DFT results

* P at the Σ9 (221)[1-10] symmetric tilt grain boundary in fcc Ir, substituting on the most open Ir site, one solute atom per 0.89 nm²: r²SCAN (remark: this method missed its lab check) dopant or impurity segregation energy, bulk Ir substitutional site as zero (negative if trapped) -1.38 eV